First-principles data

formula	symmetry	functional	electron effective mass [mₑ]
Al2 In1 N6 Sc3	Amm2	DFT-r2SCAN	0.35